First-principles data

gaseous BMe2Ph, name: dimethyl(phenyl)borane by ωB97X-D3(BJ) -> shortest central atom–ligand distance d(B–C) 1.572 Å, longest center-to-ligand B–C distance 1.578 Å, C-B-C bond angle (min.) 118 deg, maximum C-B-C angle 121 deg